Simulation summary

- individual In atom on a free-standing 1H-MoSe<sub>2</sub> monolayer in which O occupies one Se site of the upper Se plane, relaxed adsorption geometry, approach from above, periodic sheet of 81 atoms: r2SCAN+rVV10 (remark: the spin state depends on the k-mesh) HOMO energy relative to the vacuum level on the atom's side -3.96 eV, E<sub>LUMO</sub> − E<sub>vac</sub> (atom side) -3.85 eV
- one gallium atom on an unsupported 1T-phase SnS<sub>2</sub> monolayer with one sulfur vacancy on the upper side, relaxed adsorption geometry, approach from above, periodic sheet of 47 atoms: r2SCAN+rVV10 HOMO energy relative to the vacuum level on the atom's side -5.59 eV, E<sub>LUMO</sub> − E<sub>vac</sub> (atom side) -5.18 eV